Calculated properties

r2SCAN on HSE06 geometries predicts that an osmium-on-aluminum substitution (Os(Al)) in sapphire (Al2O3) (charge 0, spin 1/2, about C3 symmetry, nucleus: O with 3 Al at 1.82 to 1.96 Å and 1 Os at 2.02 Å, 2.02 Å from the atom with the most spin, mean of 3 alike) has a quadrupole coupling eQVzz/h of ¹⁷O of -3.14 MHz and a net spin on the atom (in its Voronoi cell) of 0.038 electrons.
ωB97M-V//ωB97X-D3(BJ) predicts that the gas-phase reaction MoH2Cp2 + SiCl(OSiH3)3 → MoHCp2Cl + SiH(OSiH3)3 (second reactant: a molecular model of a chloride; surface modeled: silica) (remark: not checked against measurements) has an activation enthalpy at 298 K (from separated reactants, singlet path) of 139.7 kJ/mol.
BEEF-vdW on rev-vdW-DF2 geometries predicts that an ordered monolayer of the carboxylic acid C12H22O2 (R-COOH → RCOO* + H*, R = undec-10-enyl, H* on a surface anion) on clean rutile SnO2 (110) surface (2.33 molecules per nm², 1 per cell) (remark: this kind of calculation missed its lab check; sensitive to the slab's thickness; such changes were mostly too negative) has a change in work function on coating (the step in the vacuum level, with no band bending) of -1.87 eV.
DFT-HSE06 gives an O vacancy with added H and OH near the interface of SiO2 on Si(001) (model 2) (0.8 Å into the Si from interface 1) (remark: one site in one model; its rebonding leaves an atom further out short of a bond) a net spin moment (charge state -2) of 0.00 μB.
HSE06 ΔSCF on r2SCAN+rVV10 geometries predicts that a C atom (in C3H7O; bonded to 3 H and C; C-C 1.52 Å) of reacted iPrOH (split into C3H7O (on Ga) and H (on N)) on bare GaN(10-10) (coverage 1.01 per nm²) (remark: its lab check passed, but had no case like this; other products may be lower) has a core-level C 1s binding energy (from the vacuum level of the adsorbate-free surface, calibrated to one measured line) of 289.27 eV.
r2SCAN+rVV10//rev-vdW-DF2 gives adsorbed RuF5 on Ru(0001) with preadsorbed H at 11.8 atoms/nm² (1.02 nm² cell) (remark: the same calculation in rev-vdW-DF2 missed its lab check on clean surfaces) an adsorption energy (negative if bound) of -3.42 eV and a change in adsorption energy from the clean surface (positive if weaker) of 1.49 eV.
G0W0@ωB97X-D3(BJ)//ωB97X-D3(BJ) predicts that gaseous FeH(CO)4 (name: tetracarbonylhydridoiron) (remark: not checked against measurements) has a binding energy of occupied level 13 (counted from the highest, with levels of like energy grouped) of 17.1 eV, a binding energy of occupied level 14 (counted from the highest, with levels of like energy grouped) of 19.2 eV, a binding energy of occupied level 15 (counted from the highest, with levels of like energy grouped) of 19.8 eV and a binding energy of occupied level 16 (counted from the highest, with levels of like energy grouped) of 35.2 eV.
PBEsol on r2SCAN geometries gives Re impurity in RuSi (#221) (rich limits set by the pure elements or spontaneous vacancies, ignoring other compounds) (remark: the same calculation in r2SCAN missed its lab check) an equilibrium activation energy of diffusion by Ru vacancies, from its most stable site (Ru-rich) of 5.99 eV and an equilibrium activation energy of diffusion by Ru vacancies, from its most stable site (Si-rich) of 5.07 eV.
DFT-r2SCAN gives an O atom (bonded to 3 Ga; 2.91 Å from the defect) at an O vacancy with one H 2.5 Å away (charge +1; as H on metal; the missing O was bonded to 3 Ga; the metals nearest to the vacant site are Ga at 1.8 Å, Ga at 2.2 Å, Ga at 2.3 Å, Zn at 2.8 Å and Ga at 3.1 Å) in a-In–Ga–Zn–O with cation ratio In:Ga:Zn = 1:4:1 (remark: such values missed their lab check; a learned potential made the glass) a quadrupole coupling C_Q of ¹⁷O of 5.33 MHz and a field-gradient asymmetry η of 0.07.
DFT-HSE06 gives Al on Hf's site next to In on Hf's site in monoclinic HfO2 (P21/c) (charge -1, spin 1/2, about C1 symmetry, nucleus: Hf with 7 O at 2.07 to 2.21 Å, 3.13 Å from the atom with the most spin) (remark: this charge is never the stable one) a net spin on the atom (in its Voronoi cell) of -0.005 electrons and a net d spin on the atom (in its PAW sphere) of -0.004 electrons.
rev-vdW-DF2//r2SCAN+rVV10 predicts that the reaction (O)2Si(SiCl3)Cl* + H2O → (O)2Si(SiCl3)(OH)* + HCl (co-reactant's ligand exchange; following O-H* + Si2Cl6 → O-Si(SiCl3)Cl2* + HCl and then O-H* + O-Si(SiCl3)Cl2* → (O)2Si(SiCl3)Cl* + HCl; the grafted Si is bonded to two O of the surface; SiCl3 = trichlorosilyl) on OH-covered a-SiO2 with 4.1 OH sites per nm² (1.45 nm² cell) (remark: not checked against measurements; one patch of a glass that a learned potential made) has an adsorption energy before reaction (negative if bound) of -0.51 eV, a reaction energy (from the separated reactants to the separated products) of -0.07 eV, a reaction energy (from the separated reactants to the adsorbed products, before desorption) of -0.50 eV and a desorption energy of the gaseous product of 0.42 eV.
DD-PBE0 on HSE06 geometries predicts that As on O's site in bixbyite In2O3 (Ia-3) (charge +2, spin 1/2, about C1 symmetry, nucleus: As with 1 O at 1.79 Å and 3 In at 2.43 to 2.76 Å, part of the defect and with the most spin) (remark: this charge is never the stable one; the isotropic part lacks core polarization) has an isotropic ⁷⁵As hyperfine coupling a of -53.5 MHz and an axial ⁷⁵As hyperfine coupling b (A∥ = a + 2b) of 224 MHz.